Computed values

- 1T-TiSe2 in P-3m1, +1% biaxial strain in the (0001) plane, other dimensions held: vdW-DF-cx lowest optical phonon at the zone centre (negative if imaginary) 129.3 cm⁻¹
- Pt2Cu3Al5 in P4/mmm: r2SCAN lowest optical phonon at the zone centre (negative if imaginary) 60.55 cm⁻¹
- GdScIr4 in F-43m: PET-OMat-S (machine-learned potential) lowest optical phonon at the zone centre (negative if imaginary) 14.12 cm⁻¹
- Sn3PtS7Se in R3m, +1% uniaxial strain along [0001], other dimensions held: PBEsol lowest optical phonon at the zone centre (negative if imaginary) 63.32 cm⁻¹